Simulation summary

aluminum vanadium niobium oxide (AlVNb2O8) (Cm, monoclinic), collinear AFM, moments changing sign from one (001) plane to the next by TM (remark: doubtful: it includes the strain energy of another functional's geometry) => ΔE with respect to the FM-initialized state 1.28 meV per V atom
AgGaS2 (silver gallium sulfide) (R-3m, rhombohedral), shear strain of +0.75% between the [11-20] and [1-100] directions by evGW0@r2SCAN => computed Eg^dir 2.540 eV; vs experiment: unstrained AgGaS2 (chalcopyrite, I-42d): band gap 2.68 eV
niobium molybdenum chromium nitride (NbMoCr2N2) (P4mm, tetragonal), -0.5% (001) biaxial strain by PBEsol => computed electronic band gap 0.00 eV
ZnGeSi2N4 (I-4) by r2SCAN+rVV10 => near-Fermi-level density of states (DOS, window half-width ≈ 0.2 eV) 0.083 states/eV per atom
GeLa6Pb2 (Amm2, orthorhombic) by SevenNet-0 (machine-learned potential) (remark: doubtful) => bulk elastic modulus 45 GPa
ordered MgMnS1.5Te0.5 (Cm, monoclinic), UUD spin structure by MS1 => largest local spin magnetic moment μ_spin 4.401 μB, energy difference ΔE with respect to the FM-initialised solution -107.9 meV per Mn atom
AlAs2B4P3 (Imm2, orthorhombic) by PBEsol => hole eff. mass (directional harmonic avg.) 0.310 mₑ, VRH shear modulus G 105.3 GPa, E_Hill 250.4 GPa, Voigt-Reuss-Hill Poisson ratio ν_VRH 0.189, Vickers hardness (empirical model) 15.90 GPa
BaPt2B2 (I4/mmm) by PET-OMat-S (machine-learned potential) (remark: without LO-TO splitting) => top zone-centre optical mode 751 cm^-1
9R perovskite barium metasilicate by r²SCAN => VRH shear modulus G 95.35 GPa, E_Hill 235.8 GPa, elastic stiffness coefficient c11 275.6 GPa, elastic stiffness coefficient c12 100.3 GPa, elastic stiffness coefficient c13 43.78 GPa
intermetallic UAu2 (P6/mmm, hexagonal) by PBEsol+SOC (remark: not the ground state) => net magnetic moment μ 0.66 μB per atom
intermetallic Ir3Au2 (R-3m, rhombohedral) by r²SCAN => ΔHf 0.29 eV per atom
magnesium gallium hafnium oxide (MgGa2HfO6) (R3, rhombohedral) by PBEsol => cell volume per atom 10.5 Å3/atom
CsSbSeTe (R3m, rhombohedral) by PET-OMAD-S (machine-learned potential) => elastic stiffness coefficient c44 19.64 GPa, Voigt-Reuss-Hill Poisson ratio ν_VRH 0.287, polycrystalline P-wave velocity 3.048 km/s, polycrystalline transverse sound velocity 1.665 km/s, elastic Debye temperature θD 169.2 K
ordered FeIn0.5Ga1.5Se4 (C2, monoclinic), ferromagnetically ordered by rev-vdW-DF2 => near-Fermi-level density of states (DOS, window half-width ≈ 0.4 eV) 0.386 states/eV per atom, spin polarization near EF -82.71 %, largest local spin magnetic moment μ_spin 3.156 μB
AgB2Br8Ni (P-3m1, trigonal) by revTPSS => spin polarization near EF -98.69 %, largest local spin magnetic moment μ_spin 0.904 μB
TaRhCo2 (P4/mmm) by revTPSS (remark: doubtful: it includes the strain energy of another functional's geometry) => ΔHf -0.33 eV per atom